formula; system; method; remark; result
gas-phase formation of Al(OH)3 and C2H6 from Al(C2H5)(OH)2 and H2O by protonolysis; -; CCSD(T)//ωB97X-D3(BJ); the same calculation in ωB97M-V missed its lab check on activation energies; activation enthalpy at 298 K (from separated reactants, singlet path) -2.4 kJ/mol
gas-phase ligand exchange Cu(P(CH3)3)(acac) + AlCl3 → Cu(P(CH3)3)Cl + Al(acac)Cl2; acac: acetylacetonate; r2SCAN-D4//ωB97X-D3(BJ); "not checked against measurements; a lower saddle may exist"; activation enthalpy at 298 K (from separated reactants, singlet path) -160.9 kJ/mol
gas-phase reaction WO2Cl2 + HN(CH3)2 → WO2(N(CH3)2)Cl + HCl; -; CCSD(T)//ωB97X-D3(BJ); "the same calculation in ωB97M-V missed its lab check on activation energies; its basis overbinds saddles with such heavy atoms, so the barrier is probably too low"; activation enthalpy at 298 K (from separated reactants, singlet path) 30.2 kJ/mol
gas-phase protolysis Ti(CH3)2Cp2 + CH3OH → Ti(CH3O)(CH3)Cp2 + CH4; -; r2SCAN-D4//ωB97X-D3(BJ); the same calculation in ωB97M-V missed its lab check on activation energies; activation enthalpy at 298 K (from separated reactants, singlet path) 45.9 kJ/mol
gas-phase formation of Ti(OH)2Cl2 and HCl from Ti(OH)Cl3 and H2O by protonolysis; -; PW6B95-D3(BJ)//ωB97X-D3(BJ); the same calculation in ωB97M-V missed its lab check on activation energies; activation enthalpy at 298 K (from separated reactants, singlet path) 36.8 kJ/mol
bimolecular oxidative-addition reaction between Co(CH2CHCH2)(CO)2(g) and CH3OH(g) producing CoH(CH2CHCH2)(CH3O)(CO)2(g); -; PBE0-D3(BJ)//ωB97X-D3(BJ); the same calculation in ωB97M-V missed its lab check on activation energies; activation enthalpy at 298 K (from separated reactants, singlet path) 134.1 kJ/mol
the gas-phase protolysis Ir(CH2CHCHCH2)Cp + N2H4 → Ir(CH2CHCHCH2)(NH2NH) + CpH; -; PW6B95-D3(BJ)//ωB97X-D3(BJ); "the same calculation in ωB97M-V missed its lab check on activation energies; the saddle lies below the separated products"; activation enthalpy at 298 K (from separated reactants, singlet path) 145.7 kJ/mol
Al(CH3)2Cl + CH3C(O)OH → Al(CH3C(O)O)(CH3)Cl + CH4 (protonolysis, gas phase); -; PW6B95-D3(BJ)//ωB97X-D3(BJ); the same calculation in ωB97M-V missed its lab check on activation energies; activation enthalpy at 298 K (from separated reactants, singlet path) -82.3 kJ/mol
gas-phase protolysis Ru(MeCp)2 + HCOOH → Ru(HCOO)(MeCp) + MeCpH; MeCpH: 1-methylcyclopentadiene; PW6B95-D3(BJ)//ωB97X-D3(BJ); "the same calculation in ωB97M-V missed its lab check on activation energies; the saddle lies below the separated products"; activation enthalpy at 298 K (from separated reactants, singlet path) 170.8 kJ/mol
TaH3F2 + SiH4 → TaH4F + SiH3F (gas-phase ligand exchange); -; PW6B95-D3(BJ)//ωB97X-D3(BJ); "not checked against measurements; the saddle lies below the separated products"; activation enthalpy at 298 K (from separated reactants, singlet path) 83.8 kJ/mol
formation of Al(CH2)(CH3)2 and OH from Al(CH3)3 and a free O atom via gas-phase abstraction; -; r2SCAN-D4//ωB97X-D3(BJ); "the same calculation in ωB97M-V missed its lab check on activation energies; the saddle lies below the separated products"; activation enthalpy at 298 K (from separated reactants, triplet path) -155.0 kJ/mol
gas-phase SiH2Cl2 addition to Nb((CH3)3CN)(N(CH3)2)3 forming Nb(SiH2ClNC(CH3)3)(N(CH3)2)3Cl; -; r2SCAN-D4//ωB97X-D3(BJ); "not checked against measurements; a far lower saddle may exist"; activation enthalpy at 298 K (from separated reactants, singlet path) -11.8 kJ/mol
formation of ScCl2 and GeH3Cl from ScCl3 and GeH3 via gas-phase abstraction; -; r2SCAN-D4//ωB97X-D3(BJ); "the same calculation in ωB97M-V missed its lab check on activation energies; the saddle lies below the separated products"; activation enthalpy at 298 K (from separated reactants, doublet path) 9.1 kJ/mol
gas-phase oxidative addition Ru(chd)(CO)2 + HF → RuH(chd)F(CO)2; chd: 1,3-cyclohexadiene; ωB97M-V//ωB97X-D3(BJ); this method missed its lab check on activation energies; activation enthalpy at 298 K (from separated reactants, singlet path) 76.6 kJ/mol
gas-phase ligand transfer Pt(CH3)2(1,5-cod) + BCl3 → Pt(CH3)(1,5-cod)Cl + BCl2CH3; cod: 1,5-cyclooctadiene; PBE0-D3(BJ)//ωB97X-D3(BJ); "not checked against measurements; a far lower saddle may exist"; activation enthalpy at 298 K (from separated reactants, singlet path) 10.6 kJ/mol
gas-phase silylation reaction NiCl2 + Si2Cl6 → Ni(SiCl3)Cl + SiCl4; -; r2SCAN-D4//ωB97X-D3(BJ); not checked against measurements; activation enthalpy at 298 K (from separated reactants, triplet path) 50.7 kJ/mol